DFT results

| Crystal | Symmetry | System | Theory | Result |
|---|---|---|---|---|
| Fe5Pt4Pd | P4/mmm, tetragonal | - | PBEsol+DMFT | largest lasting moment of a d shell in the paramagnet 2.666 μB; largest instantaneous moment of a d shell 2.863 μB |
| TiBr2 | C2/m | neutral Br vacancy (site 2 of 2), 36-atom cell, Ti-rich | SevenNet-0+D3(BJ) (machine-learned potential) | formation energy 1.12 eV |